DFT-PBEsol predicts that a neutral Cr monovacancy (V(Cr)) in Nb-Cr compound Nb2Cr (I4/mmm) (27-atom cell, Cr-rich) has a formation energy of 1.91 eV.
MACE-MPA-0 (machine-learned potential) gives a neutral Ca monovacancy (V(Ca)) (next to 1 Ga and 7 Zn) in Ca-Zn-Ga compound Ca6Zn5Ga (Cmmm) (36-atom cell, from the pure elements) a formation energy of 1.67 eV.
DFT (LDA) predicts that neutral interstitial N (N(i)) in D019 AlTi3 (24-atom cell, Al-rich) (remark: doubtful: it includes the strain energy of another functional's geometry) has a formation energy of -4.76 eV.
rVV10 gives a neutral B antisite on the Ga site (B(Ga)) (3-fold site) in GaB3N2P2 (Cm) (32-atom cell, from the pure elements) a formation energy of -0.12 eV.
TPSS predicts that a neutral As monovacancy (V(As)) in MgCa2PAs (Cmc21) (30-atom cell, from the pure elements) (remark: doubtful: it includes the strain energy of another functional's geometry) has a formation energy of 4.11 eV.
DFT (r2SCAN) gives a neutral Te-on-S antisite (site 2 of 4) in In3GaS4Te2 (Cm) (30-atom cell, from the pure elements) a formation energy of 0.60 eV.
MS-PBEl predicts that a neutral P antisite on the As site (P(As)) in In4NPAs2 (Pmm2) (32-atom cell, from the pure elements) (remark: doubtful: it includes the strain energy of another functional's geometry) has a formation energy of -0.07 eV.
DFT (r2SCAN) predicts that a neutral K interstitial in KGeVCl6 (P312) (27-atom cell, from the pure elements) has a formation energy of -2.75 eV.
DFT-PBEsol gives a neutral Ru monovacancy (V(Ru)) in Hf-Ru-Rh compound Hf2RuRh (Fm-3m) (32-atom cell, from the pure elements) a formation energy of 1.87 eV.
DFT (r2SCAN) gives a neutral Cd monovacancy (V(Cd)) (site 2 of 2) in Zn5Cd2S6Te (R3m) (42-atom cell, from the pure elements) a formation energy of 3.66 eV.
hybrid DFT (HSE06) gives a neutral As monovacancy (V(As)) (site 3 of 4) in Ga2In3As4Sb (Cm) (30-atom cell, from the pure elements) (remark: doubtful: it includes the strain energy of another functional's geometry) a formation energy of 3.11 eV.
DFT (r2SCAN) predicts that a neutral K interstitial in WAs2 (C2/m) (36-atom cell, As-rich) has a formation energy of 7.90 eV.
PET-MAD-S 1.6 (machine-learned potential) predicts that a neutral Zn monovacancy (V(Zn)) (next to 8 La, 2 Pt and 4 Zn) in La-Pt-Zn compound La6PtZn5 (C2/m) (36-atom cell, from the pure elements) has a formation energy of 0.93 eV.
DFT (LDA) gives a neutral Cs antisite on the K site (Cs(K)) in cesium potassium bromide (CsK2Br3) (Immm) (30-atom cell, from the pure elements) a formation energy of -0.05 eV.
hybrid DFT (HSE06) gives a neutral In antisite on the P site (In(P)) (next to 1 Ga and 3 In) in Ga2In2P3Sb (P1) (32-atom cell, from the pure elements) a formation energy of 2.78 eV.
DFT (r2SCAN) gives a neutral Hf vacancy (site 1 of 3) in Hf3Zr3CN5 (P3m1) (36-atom cell, from the pure elements) (remark: doubtful) a formation energy of 2.92 eV.